Calculated properties

PET-OMat-S (machine-learned potential) run on Al12Ni3CuNb8 (space group R-3m, No. 166) finished: B_0 = 148 GPa
N12 run on InLa2Ge2 (space group P4/mbm, No. 127), lead-for-indium substitution, 1 in 6 finished: DOS within ~0.4 eV of E_F = 0.529 states/eV per atom
PET-MAD-S 1.6 (machine-learned potential) run on TaZr2Ge2 (space group P4/mbm, No. 127), neutral tantalum vacancy defect, 40-atom cell, from the pure elements finished: ΔE_f = 1.7 eV
DFT-PBEsol run on Sr2MgGa2As4 (space group C2/m) finished: DOS within ~0.4 eV of E_F = 0.175 states/eV per atom
PBEsol+DMFT run on NiAgO2(1 0 0) (space group C2/m, No. 12), 5.2 Å film finished: highest long-lived on-site d-electron moment in the paramagnetic (PM) phase = 1.100 μB, largest unscreened (instantaneous) d-shell local moment = 1.419 μB
DFT-HSE06 run on NiV8 (space group I4/mmm, No. 139) finished: DOS within ~0.4 eV of E_F = 0.794 states/eV per atom
r²SCAN+D3(BJ) run on ThOI2 (space group R3m, No. 160), two-dimensional crystal, 2 layers finished: cleaving energy = 0.3 J/m²
DFT-r2SCAN run on NiNbB (space group P-62m, No. 189) (remark: doubtful: the average over energy may be far from the value at the Fermi level itself, and can even change the other way) finished: DOS within ~0.4 eV of E_F = 0.538 states/eV per atom
DFT-PBEsol run on Ti2O3 (space group Immm, No. 71), zirconium-for-titanium substitution, 12.5% Zr finished: DOS within ~0.4 eV of E_F = 0.466 states/eV per atom
DFT-PBEsol run on PtTl2Cl6(1 1 1) (space group Fm-3m, No. 225), 16.8 Å film finished: surface formation energy = 0.1 J/m²
OFR2 run on W4NbTa2 (space group Cm, No. 8), neutral niobium-on-tantalum antisite (14-fold site), 28-atom cell, from the pure elements (remark: doubtful: it includes the strain energy of another functional's geometry) finished: ΔE_f = 0.0 eV
DFT-HSE06 run on ZnBeTe2(0 1 0) (space group Cm, No. 8), 4.1 Å film finished: calculated bandgap = 3.4 eV
r²SCAN+SOC run on Zr3Se4(0 0 1) (space group C2/m, No. 12), 11.8 Å film finished: E_vac − E_F = 4.7 eV
SCAN+rVV10 run on Al2Pt3La(1 1 0) (space group Cmcm, No. 63), 12.7 Å film finished: DOS within ~0.2 eV of E_F = 0.500 states/eV per atom
DFT-HSE06 run on IrSn (space group P-3m1), Pb substituting for Ir, 1 in 18 finished: DOS within ~0.4 eV of E_F = 0.322 states/eV per atom
PBEsol+DMFT run on CrCo2In (space group Fm-3m), Sn substituting for In, 1 in 8 finished: highest long-lived on-site d-electron moment in the paramagnetic (PM) phase = 3.146 μB, largest unscreened (instantaneous) d-shell local moment = 3.480 μB